DFT results

a free-standing (-111) film of 6 cation layers cut from monoclinic (P21/c) ZrO2, bare, doped with 1 N for O and 1 F for O per 44 Å² cell, dopants in the middle layers
functional: r²SCAN+rVV10
remark: not checked against measurements
shortest distance from F to N: 4.01 Å
mean change in the bond vectors far from the dopants: 0.02 Å